DFT results

Compound & Space group & System & Theory & Remark & Result \\
\hline
2H-molybdenum disulfide & P6$_{3}$/mmc, no. 194 & substitutional O on the S site (O$_{\mathrm{S}}$), 2H polytype, at the measured lattice, charge 0, atom: Mo with 1 O at 2.07 Å and 5 S at 2.39 to 2.41 Å, 2.1 Å from the defect & HSE06 ΔSCF on r2SCAN geometries & such values missed their lab check, which had only other elements & core-level Mo 3d binding-energy shift (relative to the perfect crystal) 0.26 eV \\
4H-SiC & P63mc & Mo on Si's site, 4H polytype, charge +2, on the Si site with 4 C at 1.89 to 1.90 Å, atom: Mo with 4 C at 1.94 to 1.96 Å, part of the defect & r2SCAN ΔSCF & such values missed their lab check, which had only other elements; less sure, as charge may have moved towards the hole & core-level Mo 3d binding-energy shift (relative to interstitial Mo at charge 0) 4.42 eV; final-state (screening) part of the Mo 3d shift (relative to interstitial Mo at charge 0) -0.37 eV \\
amorphous HfO$_{2}$ on single-layer MoS$_{2}$ & - & Mo atom (bonded to 6 S at 2.39 to 2.40 Å; 3.1 Å into the monolayer MoS2 from the interface) in a stack & HSE06 ΔSCF on HSE06+D3(BJ) geometries & atoms' shifts narrowly missed their lab check; one small model of the interface & core-level Mo 3d binding-energy shift (relative to the mean line inside the monolayer MoS2) 0.00 eV \\